First-principles data

formula & space group & case & method & remark & result \\
\hline
AgNa$_4$Cl$_5$ & C2/m, no. 12 & S on the Cl site (S$_\text{Cl}$) (site 3 of 3), 1-in-15 replacement & GGA-PBE & - & net μ$_{spin}$ per cell 0.999 μB; maximum local spin moment 0.200 μB \\
PtNa$_2$C$_2$ (11-20) surface & P-3m1, no. 164 & 6.8 Å thin film & GGA-PBE & - & specific surface energy 0.43 J m-2 \\
HgCd$_3$Sb$_4$S$_8$Cl$_4$ & Pm, no. 6 & - & PET-OMat-S+D3(BJ) (machine-learned potential) & - & mean atomic volume 23.1 A^3/atom \\
monoclinic CuF$_2$ (010) surface & - & 11.6 Å thin film & r2SCAN+D3(BJ) & - & calculated band gap E$_g$ 0.00 eV \\
MgBrI & P3m1, no. 156 & 2D slab, 2 monolayers & HSE06@PBE & doubtful & electron affinity χ 2.44 eV \\
La$_2$ZnO$_4$ & I4/mmm, no. 139 & - & GGA-PBEsol & doubtful & reciprocal of the direction-averaged inverse hole effective mass 0.671 mₑ \\
AgCo (11-20) surface & P-6m2, no. 187 & 9.2 Å thin film & optB88-vdW & - & magnetic moment per atom 0.80 Bohr magnetons per atom \\
Pd (110) surface & Fm-3m, no. 225 & 21.9 Å thin film & r2SCAN meta-GGA & - & density of states N(E) averaged over approximately E$_F$ ± 0.2 eV 1.996 states/eV per atom \\